Computed values

- CN₂OTe₂ (space group P2₁2₁2₁): SOGGA hole effective mass mh* harmonically averaged over directions 1.577 m₀
- LaGaH₄F₂ (space group I4/mmm), lattice parameters set to LuGaH₄F₂ values: HSE calculated minimum vertical band gap 3.550 eV